Calculated properties

r2SCAN meta-GGA run on Sr3Cu2Zn9 intermetallic (Immm, No. 71) finished: ε″ (interband, 0.5 eV) = 75, ε″ (interband, 0.75 eV) = 34, ε″ (interband, 1 eV) = 26, ε″ (interband, 1.25 eV) = 20, ε″ (interband, 1.5 eV) = 18, ε″ (interband, 2 eV) = 16
r2SCAN meta-GGA run on Y3Rh7Pt2 intermetallic (R-3m, No. 166) finished: ε″ (interband, 3 eV) = 17, ε″ (interband, 5 eV) = 7.4
r2SCAN meta-GGA run on V4W5Cr (P4/mmm) finished: ε″ (interband, 3 eV) = 21, ε″ (interband, 5 eV) = 24
r2SCAN meta-GGA run on La2CuAl3 intermetallic (P63/mmc, No. 194) finished: ε″ (interband, 0.5 eV) = 69, ε″ (interband, 0.75 eV) = 62, ε″ (interband, 1 eV) = 43, ε″ (interband, 1.25 eV) = 31, ε″ (interband, 1.5 eV) = 29, ε″ (interband, 2 eV) = 29
r2SCAN meta-GGA run on ZrTa2N (P4/nmm) finished: ε″ (interband, 0.5 eV) = 56, ε″ (interband, 0.75 eV) = 49, ε″ (interband, 1 eV) = 38, ε″ (interband, 1.25 eV) = 37, ε″ (interband, 1.5 eV) = 37, ε″ (interband, 2 eV) = 14
r2SCAN meta-GGA run on RhYBN (P4/nmm, No. 129) finished: ε″ (interband, 0.5 eV) = 10, ε″ (interband, 0.75 eV) = 32, ε″ (interband, 1 eV) = 36, ε″ (interband, 1.25 eV) = 14, ε″ (interband, 1.5 eV) = 9.4, ε″ (interband, 2 eV) = 11
r2SCAN meta-GGA run on AgAl intermetallic (P4/nmm, No. 129) finished: ε″ (interband, 0.5 eV) = 37, ε″ (interband, 0.75 eV) = 40, ε″ (interband, 1 eV) = 46, ε″ (interband, 1.25 eV) = 49, ε″ (interband, 1.5 eV) = 30, ε″ (interband, 2 eV) = 19
r2SCAN meta-GGA run on barium zirconium oxide (Ba2Zr2O5) (P4/mmm, No. 123) finished: ε″ (interband, 3 eV) = 1.9, ε″ (interband, 5 eV) = 2.7
r2SCAN meta-GGA run on strontium nickel gold arsenide (Sr2NiAuAs2) (P-6m2, No. 187) finished: ε″ (interband, 0.5 eV) = 7.8, ε″ (interband, 0.75 eV) = 12, ε″ (interband, 1 eV) = 9.8, ε″ (interband, 1.25 eV) = 11, ε″ (interband, 1.5 eV) = 10, ε″ (interband, 2 eV) = 7.3
r2SCAN meta-GGA run on hafnium niobium carbide (HfNb2C2) (Immm, No. 71) finished: ε″ (interband, 3 eV) = 14, ε″ (interband, 5 eV) = 12
r2SCAN meta-GGA run on rhodium boride (Rh3B) (Imm2, No. 44) finished: ε″ (interband, 3 eV) = 13, ε″ (interband, 5 eV) = 6.3
r2SCAN meta-GGA run on CaYbZn4 intermetallic (Imm2, No. 44) finished: ε″ (interband, 3 eV) = 7.3, ε″ (interband, 5 eV) = 4.7
r2SCAN meta-GGA run on Ti2PtAgAl2 intermetallic (P-6m2, No. 187) finished: ε″ (interband, 0.5 eV) = 27, ε″ (interband, 0.75 eV) = 30, ε″ (interband, 1 eV) = 35, ε″ (interband, 1.25 eV) = 28, ε″ (interband, 1.5 eV) = 24, ε″ (interband, 2 eV) = 19
r2SCAN meta-GGA run on HfZr2IrAu2In3 (Amm2) finished: ε″ (interband, 3 eV) = 12, ε″ (interband, 5 eV) = 9.7
r2SCAN meta-GGA run on AgAl2 (P4/nmm) finished: ε″ (interband, 0.5 eV) = 87, ε″ (interband, 0.75 eV) = 54, ε″ (interband, 1 eV) = 56, ε″ (interband, 1.25 eV) = 50, ε″ (interband, 1.5 eV) = 43, ε″ (interband, 2 eV) = 49
r2SCAN meta-GGA run on CuSrBaGeSi2 (Fmmm, No. 69) finished: ε″ (interband, 0.5 eV) = 10, ε″ (interband, 0.75 eV) = 10, ε″ (interband, 1 eV) = 19, ε″ (interband, 1.25 eV) = 12, ε″ (interband, 1.5 eV) = 13, ε″ (interband, 2 eV) = 13